Simulation summary

When AgAuZn (Imm2) is calculated with DFT (r2SCAN), the imaginary part of the interband dielectric function at 3 eV is 5.7 and the imaginary part of the interband dielectric function at 5 eV is 3.6.

We ran DFT (r2SCAN) on YSc2AuN (P4/mmm) and found that its interband ε_2 averaged over 800–2500 nm is 18.

When F5H8N2Ti (Pnma, No. 62) is calculated with hybrid DFT (HSE06), the theoretical energy band gap is 3.35 eV.

When α-Lu2O7Si2 is calculated with r²SCAN shifted to the HSE06 gap, the n at 589 nm along the indicatrix axis 38° from the crystallographic c axis is 1.80, the RI at 589 nm (vibration direction 17° from b) is 1.81 and the 589 nm refractive index along an indicatrix axis inclined at 40° to a is 1.83.

When Li4Cu3CrO8 (R-3m) is calculated with DFT (r2SCAN), the E_above_hull is 53 meV/atom, the cohesive energy (E_coh) is 4.33 eV per atom and the volumetric mass density is 4.82 g/cm³.

When Ca2IrO4 (I41/acd) is calculated with DFT (r2SCAN), the degree of transport spin polarisation is -99 %.

When YIn2CrS6 (R3) is calculated with DFT (r2SCAN), the Y 4d orbital occupancy per atom is 1.7, the In 5s orbital occupancy per atom is 0.9, the centre of gravity of the occupied In 5s states with respect to the top of the valence band is -5.82 eV, the In 5p orbital occupancy per atom is 1.5, the Cr 3d orbital occupancy per atom is 4.6 and the centre of gravity of the occupied Cr 3d states with respect to the top of the valence band is -1.80 eV.

When Cr4Si7Ti4 (I4/mmm, No. 139) is calculated with DFT (r2SCAN), the distance between nearest silicon atoms is 2.38 angstrom, the nearest-neighbour bond length d(Cr–Si) is 2.39 angstrom and the nearest-neighbour bond length d(Ti–Si) is 2.57 angstrom.